| Compound | Symmetry | Case | Theory | Remark | Result |
|---|---|---|---|---|---|
| fragmentation of adsorbed CCHCHCHCHC into CHCHCHC and CHC adspecies on Si-terminated Mo3Si(110) | - | - | optB88-vdW//rev-vdW-DF2 | not checked against measurements | reaction energy for separately adsorbed reactants and products 0.16 eV |
| gas-phase reaction WOF4 → WOF3 + F | - | - | optB88-vdW//PBE0-D3(BJ) | - | heat of reaction, ΔH, at 298 K 567.1 kJ/mol |
| the aqueous cleavage of the Si-O bond of SiF3-OSiH3 (a cluster model of SiO2) by water | - | 3 further explicit waters, in pure water, associative path | PBE0-D3(BJ)/SMD//B3LYP-D4 | this method missed its lab check; the change with temperature is unreliable | base-10 logarithm of the per-bond Eyring rate (s⁻¹) in neat water at 80 °C 7.0; base-10 logarithm of the per-bond Eyring rate (s⁻¹) in neat water at 160 °C 6.7 |
| gas-phase dissociative ionization e⁻ + MgCl(NMe2) → MgCl⁺ + NMe2 + 2 e⁻ | - | - | ωB97M-V//ωB97X-D3(BJ) | not checked against measurements | thermodynamic threshold energy at 0 K 10.50 eV |
| CHCHCCH* + O* -> CHCHCC* + OH* on Ru (10-15) | - | - | rev-vdW-DF2 | this method missed its lab check | transition-state energy relative to the separately adsorbed reactants 1.34 eV |
| zinc-blende GaAs | - | Al_i center, at the lowest point of the migration energy curve | GGA-PBEsol | the same calculation in r2SCAN missed its lab check | relaxation volume for q = +3, EF at the VBM 26.4 Å^3; ΔV_rel (q = +3, EF = EC) 77.8 Å^3 |
| layered hexagonal (held flat) Ga0.75Sc0.25N with La on 8.33% of the cation sites | - | stress-free, one quasi-random Ga32Sc12La4N48 cell | r2SCAN+rVV10 | not checked against measurements | cell parameter a 3.491 angstrom; c-axis lattice parameter 4.685 angstrom |
| amorphous Si3N4 with F and NH surface densities of 4.3 and 4.3 nm⁻², respectively | - | reaction N-H* + MoF6 → N-MoF5* + HF, 1.16 nm² periodic slab model | HSE06-D3(BJ)//r2SCAN+rVV10 | not checked against measurements; its edge-sharing tetrahedra may be unusually reactive; one patch of a glass that a learned potential made; the slab has a lower form | reaction energy before product desorption, relative to the separated reactants -0.61 eV; net reaction energy with reactants and products at infinite separation -0.22 eV; energy of desorption of the volatile product 0.40 eV |
| Si(100)-(2×1):Cl with one Cl on each dimer atom | - | etch step (*Si)2(*SiCl)Si• + IF5(g) → (*Si)2(*SiCl)SiF + IF4(g) (the dangling bond taking F from IF5), in-plane supercell area: 1.18 nm2 | transition-state theory on r2SCAN+rVV10 | this method missed its lab check on barriers; semilocal DFT tends to lower or remove radicals' barriers | base-10 logarithm of the forward rate per unoccupied site in s⁻¹, from the gas at 1 Torr, 250 °C 3.6; base-10 logarithm of the forward rate per unoccupied site in s⁻¹, from the gas at 1 Torr, 600 °C 3.3 |
| Y–Y pair (neutral atoms, isolated) | - | energy: CM frame, scattering: classical, potential: repulsive part, state: lowest found | scalar-relativistic MP2 | not checked against measurements | momentum transfer cross-section σmt at a collision energy of 100 eV 5.04 Å²; momentum transfer cross-section σmt at a collision energy of 300 eV 3.13 Å²; momentum transfer cross-section σmt at a collision energy of 1000 eV 1.64 Å² |
| gas-phase reaction [GaMe2(NH2)]2 → 2 GaMe2(NH2) | - | - | r2SCAN-D4//PBE0-D3(BJ) | not checked against measurements | enthalpy of dissociation at 298 K 187.7 kJ/mol |
| CCN(ads) → C2(ads) + N(ads) on Al-terminated Al3Ti(110) | - | - | harmonic transition-state theory on rev-vdW-DF2 | this method missed its lab check on barriers | log10 of the rate constant of the forward reaction in s⁻¹ at 200 °C -2.1; log10 of the rate constant of the forward reaction in s⁻¹ at 300 °C 0.6; log10 of the rate constant of the forward reaction in s⁻¹ at 400 °C 2.4; log₁₀(k_−1/s⁻¹), reverse step, per site with θ = 1 for each reacting adsorbate, T = 300 °C 1.4 |
| TiO2:In,H (rutile, 1 In_Ti + 1 H_i in 8 f.u.) | - | lowest-energy configuration found, zero stress, space group P1 | DD-PBE0 on r2SCAN+rVV10 geometries | not checked against measurements | calculated band gap Eg 3.50 eV |
| gaseous SnO2 | - | name: tin dioxide | PBE0-D3(BJ)//ωB97X-D3(BJ) | not checked against measurements | VIE 10.78 eV; adiabatic ionization energy 10.68 eV; vertical first electron affinity 1.30 eV; adiabatic electron affinity (AEA) 2.34 eV; first VDE of the corresponding monoanion 3.07 eV |
| the gas-phase dissociative electron attachment e⁻ + GeHF → GeH⁻ + F | - | - | r2SCAN-D4//ωB97X-D3(BJ) | not checked against measurements | thermodynamic threshold energy at 0 K 3.93 eV |
| gas-phase reaction between GeCl4 and SiCl3 yielding GeCl3 and SiCl4 by abstraction | - | - | transition-state theory with Eckart tunneling on PBE0-D3(BJ)//ωB97X-D3(BJ) | - | log10 of the high-pressure-limit rate constant (cm³ molecule⁻¹ s⁻¹) at 100 °C -15.6; log10 of the high-pressure-limit rate constant (cm³ molecule⁻¹ s⁻¹) at 200 °C -15.3; log10 of the high-pressure-limit rate constant (cm³ molecule⁻¹ s⁻¹) at 300 °C -15.1; log10 of the high-pressure-limit rate constant (cm³ molecule⁻¹ s⁻¹) at 400 °C -15.0 |
| RhAl intermetallic | Pm-3m | substitutional Mg on the Al sublattice at an anti-phase boundary on (110), 1/2[1-11] shift, after a sideways translation away from the ideal geometry | PBEsol on r2SCAN geometries | not checked against measurements | ΔE_seg (site adjacent to the fault plane, nearest position, negative = segregation favored) 0.426 eV; segregation energy at the lowest-energy site near the fault (negative = bound) 0.192 eV |
| the gas-phase dissociative ionization e⁻ + Rh(hfac)(CO)2 → Rh(CO)2 + hfac⁺ (rearranged) + 2 e⁻ | - | hfac: hexafluoroacetylacetonato | PBE0-D3(BJ)//ωB97X-D3(BJ) | not checked against measurements | thermodynamic threshold energy at 0 K 14.38 eV |
| Mo(110): Mo((CH3)3CN)Cl2* -> MoCl2* + (CH3)3CN* | - | - | rev-vdW-DF2 | this method missed its lab check; a bond is so stretched that an adsorbate may be little more than its pieces | activation energy from the adsorbed reactant 0.54 eV |
| bare TiN(100) surface | - | surface Ti atom (bonded to 5 N, and to Cl of the adsorbate; 0.1 Å below the adsorbate-free surface's top heavy atom; one of 3 alike) beside intact adsorbed Si(nPr)Cl3, surface coverage 0.86 nm⁻² | r2SCAN ΔSCF on r2SCAN+rVV10 geometries | its lab check passed, but had no case like this; at best metastable, as a reacted form is lower; a bond of the surface opens | Ti 2p3/2 binding energy shift relative to the substrate peak 0.09 eV; ΔBE_initial(Ti 2p3/2) vs. substrate peak 0.20 eV; Ti 2p3/2 XPS shift due to final-state effects, measured from the substrate's own peak -0.11 eV |
| C2H6 on W(110) precovered with 0.5 ML O in threefold hollow sites, (2×1) cell | - | 0.88 intact molecules per nm² | vdW-DF2 | not checked against measurements | adsorption energy (negative if bound) -0.24 eV |
| α-cristobalite SiO2(101) terminated by 4.9 non-geminal single silanol groups per nm² | - | reaction Zn-O-H* + HfCl4 → Zn-O-HfCl3* + HCl (next cycle's ligand exchange; following O-H* + ZnMe2 → O-ZnMe* + CH4 and then O-ZnMe* + H2O → O-Zn(OH)* + CH4; the grafted Zn is bonded to one O and one OH of the surface), 1.63 nm² simulation cell | transition-state theory on HSE06-D3(BJ)//r2SCAN+rVV10 | r2SCAN+rVV10 missed its lab check on barriers; the products lie above the transition state | log10 k_ads→TS (k in s⁻¹) at 100 °C -3.7; log10 k_ads→TS (k in s⁻¹) at 200 °C -0.1; log10 k_ads→TS (k in s⁻¹) at 300 °C 2.3; log10 k_ads→TS (k in s⁻¹) at 400 °C 3.9 |
| neutral Ge–O bond hydrolysis in Ge(OH)2F–OGe(OH)3 (GeO2 cluster model) in water | - | associative mechanism, in pure water, 3 extra water molecules treated explicitly | PBE0-D3(BJ)/SMD//B3LYP-D4 | this method missed its lab check; in ωB97M-V/SMD it lies below a neighboring minimum, so is no barrier from that side | TS2 free energy referenced to the free reactants (H-transfer step, T = 25 °C) -2.4 kJ/mol |
| atomic H adsorbed on fluorinated hexagonal La2O3(0001), with 15.0 F per nm² | - | coverage of 0.83 nm⁻² | rev-vdW-DF2//r2SCAN+rVV10 | not checked against measurements; one of several forms of this termination; the surface is metastable, as it has a lower form | adsorption energy (negative if bound) -0.89 eV; E(adsorbate/surface) − E(surface) − ½E(H2) 1.54 eV |
| Ti3Rh5 intermetallic | Pbam | structure optimized with r2SCAN, axes chosen so that b > a > c | r2SCAN with spin–orbit coupling | - | G/A (ballistic) across (001) 0.406 ×10¹⁵ S/m²; G/A (ballistic) across (100) 0.353 ×10¹⁵ S/m²; G/A (ballistic) across (010) 0.429 ×10¹⁵ S/m²; G/A (ballistic) across (110) 0.373 ×10¹⁵ S/m²; G/A (ballistic) across (101) 0.375 ×10¹⁵ S/m²; G/A (ballistic) across (011) 0.404 ×10¹⁵ S/m² |
| free pair of neutral rubidium and cesium atoms | - | ΔE = E_pair − ΣE_atom, lowest electronic state identified | scalar-relativistic CCSD(T) | not checked against measurements | interaction energy at a separation of 1.5 Å 54.21 eV; interaction energy at a separation of 1.6 Å 39.65 eV; interaction energy at a separation of 1.8 Å 21.63 eV; interaction energy at a separation of 2 Å 11.93 eV; interaction energy at a separation of 2.2 Å 6.570 eV; interaction energy at a separation of 2.4 Å 3.609 eV |
| the gas-phase dissociative ionization e⁻ + GeH3F → GeH3⁺ + F + 2 e⁻ | - | - | B2GP-PLYP-D3(BJ)//ωB97X-D3(BJ) | not checked against measurements | thermodynamic threshold energy at 0 K 13.26 eV |
| O vacancy near the interface of monoclinic-phase ZrO2(001) on an amorphous SiO2 layer | - | d = 1.5 Å from interface 1 into the monoclinic ZrO2 layer, site with 3 Zr nearest neighbours | HSE06 hybrid DFT | one site in one model | M_tot (spin) for charge state +1 1 Bohr magnetons; d(Zr–Zr), shortest across the vacancy in the +1 charge state 3.52 angstrom; largest local magnetic moment by Hirshfeld analysis, on Zr, charge state +1 0.37 Bohr magnetons |
| amorphous mixed oxide of indium, gallium and zinc in the atomic proportions 3:1:1 | - | O atom (bonded to 3 In and 1 Zn; 3.28 Å from the defect) at interstitial H (charge +1; as a hydroxyl; nearest metals Ga at 2.5 Å, Zn at 2.6 Å, In at 2.7 Å, In at 2.9 Å and In at 3.1 Å) | HSE06 on r2SCAN geometries | such values missed their lab check; a learned potential made the glass | ¹⁷O C_Q 3.76 MHz |
| Ga vacancy near the interface of Al2O3 on GaN(0001) | - | 1.6 Å deep in GaN from interface 2, the N-polar (000-1) face of GaN in contact with Al2O3, 4-fold N coordinated | r2SCAN meta-GGA | one site in one model; a metastable level in HSE06; the same calculation in HSE06 missed its lab check | trap energy ET − EV for the 0/-1 transition, with respect to the GaN valence band 0.89 eV |
| gaseous CF3CH2I | - | name: 1,1,1-trifluoro-2-iodoethane | ωB97M-V//ωB97X-D3(BJ) | - | energy change of the cation on relaxation from the neutral geometry -0.06 eV |
| zinc-blende SiC (3C, F-43m) containing 4.5×10²⁰ B atoms/cm³ in place of 0.926% of the Si atoms | - | periodic charge-neutral doping, pristine r2SCAN lattice constants, SOC not included | LAK on r2SCAN geometries | not checked against measurements | folding-corrected band slope dE/dk at the Fermi surface relative to the undoped band's 0.96; unfolded spectral weight at the Fermi wave vector kF 86 %; contribution of boron orbitals to the band on the Fermi surface (FS) 1.3 %; contribution of the replaced host atom to the band at the Fermi surface before doping 0.3 % |